First-principles data

Q: What does HSE06 give for Cu6MgAl (space group Fm-3m)?
A: The cell volume per atom is 12.9 A^3/atom.

Task: estimate the r2SCAN result for TaVAl2 (space group P4/mmm).
Answer: cell volume per atom 15.4 A^3/atom